Computed values

α-quartz silicon dioxide (P3221), zirconium-zirconium pair (Zr_{Si}–Zr_{Si}), charge +1, spin 1/2, about C1 symmetry, nucleus: O with 1 Si at 1.62 Å and 1 Zr at 1.90 Å, 2.51 Å from the atom with the most spin | PBEsol on HSE06 geometries | isotropic part of the ¹⁷O hyperfine tensor: -3.71 MHz | A_dip(¹⁷O) (A∥ = A_iso + 2A_dip): -11.4 MHz | ¹⁷O nuclear quadrupole coupling e²Qq/h: -2.25 MHz | spin density integrated over the atom's Voronoi cell: 0.069 electrons
reaction TiCl4(g) + 7/4 N2H4(g) → TiN(s) + 3/4 N2(g) + 4 HCl(g) + NH3(g) | optB88-vdW//rev-vdW-DF2 (remark: this method missed its lab check, putting depositions too far uphill) | electronic energy of reaction: -0.16 eV | ΔG_rxn (200 °C, each gas at 1 bar): -2.48 eV | ΔG_rxn (300 °C, each gas at 1 bar): -2.86 eV | ΔG_rxn (400 °C, each gas at 1 bar): -3.24 eV
Ru(EtCp)2 adsorbed on amorphous Al2O3 with 7.2 F per nm², coverage 0.45 per nm², intact | RPBE-D3//r²SCAN+rVV10 (remark: not checked against measurements; one small patch, and a learned potential made the glass; the surface is metastable, as it has a lower form) | Ead (negative values indicate attraction to the surface): -1.22 eV
amorphous multicomponent oxide with In, Ga and Zn cations in a mole ratio of 1:1:2, metal atom (of those within 4 Å) whose 1s level changes most at an O vacancy (charge +2) | LAK ΔSCF on r²SCAN geometries (remark: not checked against measurements; a learned potential made the glass; without the cell's charged background, about 0.2 eV higher per unit of positive charge; most sites include a lasting rearrangement of the glass) | In 3d BE shift vs. the defect-free film's In mean (average of 7 In sites): 0.22 eV | minimum In 3d core-level shift (CLS) across 7 In sites, referenced to the mean In binding energy in the defect-free film: -0.49 eV | highest indium 3d binding-energy shift among the 7 sites occupied by indium, with that element's mean in the defect-free film taken as zero: 0.83 eV
amorphous In-Ga oxide (In:Ga = 1:5), Ga atom (bonded to 6 O; 3.62 Å from the defect) at an O vacancy (charge +2; the missing O was bonded to 3 Ga; nearest metals Ga at 1.9 Å, Ga at 1.9 Å, Ga at 2.0 Å, Ga at 3.5 Å and Ga at 3.6 Å) | LAK on r²SCAN geometries (remark: such values missed their lab check; a learned potential made the glass) | ⁷¹Ga quadrupolar coupling constant C_Q: -21.4 MHz
amorphous multicomponent oxide with In, Ga and Zn cations in a mole ratio of 1:3:2, O atom (bonded to 2 Ga and 2 Zn; 2.78 Å from the defect) at interstitial H (charge +1; as a hydroxyl; nearest metals Zn at 2.3 Å, Ga at 2.3 Å, Zn at 2.8 Å, Ga at 2.9 Å and Ga at 3.0 Å) | HSE06 on r²SCAN geometries (remark: such values missed their lab check; a learned potential made the glass; includes a lasting rearrangement of the glass) | C_Q(¹⁷O): -2.13 MHz
CuScP2Se6 (monolayer, CuInP2S6-type), in a form with no polar shift, on the polar form's lattice | HSE06 on r²SCAN+rVV10 geometries (remark: not checked against measurements) | energy measured from the polar state: 55.49 meV per 10-atom cell
a-InGaZnO4, O atom (bonded to 1 In, 2 Ga and 1 Zn; 3.36 Å from the defect) at an O vacancy with one H 2.3 Å away (charge +1; as H on metal; the missing O was bonded to 1 In, 1 Ga and 2 Zn; the metals nearest to the vacant site are Ga at 2.0 Å, Zn at 2.2 Å, Zn at 2.4 Å, In at 3.0 Å and Ga at 3.1 Å) | LAK on r²SCAN geometries (remark: such values missed their lab check; a learned potential made the glass; the sign means little, as η is near 1) | C_Q(¹⁷O): 1.82 MHz
gaseous SeI3, name: selenium triiodide | binary-encounter-Bethe (BEB) theory on G0W0 levels//ωB97X-D3(BJ) (remark: not checked against measurements) | total electron-impact ionization cross section Q_ion(70 eV): 21.2 Å² | total electron-impact ionization cross section Q_ion(100 eV): 19.1 Å² | total electron-impact ionization cross section Q_ion(200 eV): 13.7 Å² | total electron-impact ionization cross section Q_ion(500 eV): 7.40 Å² | total electron-impact ionization cross section Q_ion(1000 eV): 4.34 Å²
Ru_i in amorphous SrTiO3, charge +3, Fermi level at mid-gap, mean over cells' lowest sites | r²SCAN+rVV10 on r²SCAN geometries (remark: not checked against measurements; a learned potential made the glass) | incorporation energy with respect to bulk Ru: 1.69 eV | solution energy relative to a free Ru atom: -4.98 eV
CH3OH adsorbed on Ir(111) precovered with 2.9 PF3 per nm², 1.03 nm² cell | r²SCAN+rVV10//rev-vdW-DF2 (remark: the same calculation in rev-vdW-DF2 missed its lab check on clean surfaces) | adsorption energy, with more negative values meaning stronger binding: -0.92 eV | ΔΔE_ads vs. clean surface (positive = weaker binding): -0.02 eV
removal of one chlorine atom from an isolated ScCl2(NiPr2) molecule to leave ScCl(NiPr2) | PBE0-D3(BJ)//ωB97X-D3(BJ) (remark: not checked against measurements) | bond dissociation energy at 0 K: 5.32 eV
m-hafnium dioxide, hydrogen-tantalum pair (H_{i}–Ta_{Hf}), charge -1, C1 symmetry, local vibrational mode: the highest of 3, mainly a stretch of Ta-H | r2SCAN meta-GGA | harmonic frequency shift on replacing the defect's hydrogen with deuterium: -510.8 1/cm | ν(H)/ν(D) (harmonic, H → D at the defect): 1.406
N_O near the a-HfO2/a-InGa3Zn2O8 interface, 0.1 Å into the amorphous InGa3Zn2O8 from interface 1, at a site bonded to 2 Hf + 1 In | HSE06 hybrid DFT (remark: one site in one model; includes a wider rearrangement of the stack; not converged with the cell's size; its depth differs with its charge; this method missed its lab check) | disproportionation energy U_eff for 2 D^q → D^(q+1) + D^(q−1), q = +2: 0.43 eV | disproportionation energy U_eff for 2 D^q → D^(q+1) + D^(q−1), q = +1: -0.07 eV | disproportionation energy U_eff for 2 D^q → D^(q+1) + D^(q−1), q = 0: -1.12 eV
CH3(ads) → CH2(ads) + H(ads) on Rh(211) (CH3 precoverage 7.5 nm⁻²), 1.07 nm² cell | RPBE//rev-vdW-DF2 (remark: the layer rearranges into a higher form than its reference, and a lower one may exist) | energy barrier for the surface reaction from the adsorbed initial state: 0.44 eV | ETS(covered) − ETS(clean), both relative to the gas phase: 1.50 eV
CaF2 (Fm-3m), Be on Ca's site next to a vacancy of Ca, in the lowest form on its migration path | r2SCAN meta-GGA (remark: not checked against measurements) | P_min (q = -2, EF at VBM), lowest principal value of the elastic dipole tensor Pij (P > 0 for expansion): 5.2 eV | middle eigenvalue of the elastic dipole tensor, charge state -2, EF at the valence band maximum (positive for lattice expansion): 7.1 eV | largest eigenvalue of the defect force-dipole tensor at charge -2, with the Fermi level at the valence band edge (positive when the defect expands the lattice): 11.9 eV